Sc3Co4Si4 in #71, nonmagnetic calculation; r²SCAN; D_calc 5.27 g/cm^3; cohesive energy Ec 5.20 eV atom⁻¹; DOS(EF) 0.57 per eV per atom
spinel CoRh2O4; PBE; D_calc 6.97 g/cm^3; signed distance to the hull of all other phases (positive above) 87 meV per atom; cohesive energy Ec 4.85 eV atom⁻¹
ordered CoTe0.5Se1.5 in #4; r²SCAN; D_calc 7.33 g/cm^3; signed distance to the hull of all other phases (positive above) 31 meV per atom; cohesive energy Ec 3.48 eV atom⁻¹; DOS(EF) 0.27 per eV per atom
(C2HN3Cl2)(Cl2) in P-1; r2SCAN+D3; D_calc 2.00 g/cm^3
SmPdPb in P-62m; PBE; D_calc 10.72 g/cm^3; signed distance to the hull of all other phases (positive above) -48 meV per atom; DOS(EF) 0.45 per eV per atom
CaMoO3 in Pnma; r2SCAN+U; D_calc 5.09 g/cm^3; vs expt.: density = 5.171 g/cm³ (perovskite type, X-ray cell volume)
CaAu3Ge2 in Imma; r²SCAN; D_calc 10.51 g/cm^3; signed distance to the hull of all other phases (positive above) 196 meV per atom; cohesive energy Ec 3.59 eV atom⁻¹; DOS(EF) 0.40 per eV per atom
L12 Mn3Ge in Pm-3m; PBE; D_calc 7.78 g/cm^3; signed distance to the hull of all other phases (positive above) 38 meV per atom; cohesive energy Ec 3.91 eV atom⁻¹; DOS(EF) 0.71 per eV per atom
KCr2O4 in #12; PBE; D_calc 3.64 g/cm^3; signed distance to the hull of all other phases (positive above) 38 meV per atom; cohesive energy Ec 5.01 eV atom⁻¹; DOS(EF) 0.79 per eV per atom
Li3BiF6 in #36; r²SCAN; D_calc 5.47 g/cm^3; cohesive energy Ec 4.13 eV atom⁻¹
KIn2Br3 in Cmcm; r2SCAN+rVV10; D_calc 4.31 g/cm^3; signed distance to the hull of all other phases (positive above) 34 meV per atom; cohesive energy Ec 2.90 eV atom⁻¹
InAs; r²SCAN; D_calc 5.53 g/cm^3; signed distance to the hull of all other phases (positive above) -309 meV per atom; cohesive energy Ec 3.02 eV atom⁻¹; vs expt.: density = 5.67 g/cm³ (zincblende, 300 K), cohesive energy = 549 kJ/mol (zinc blende)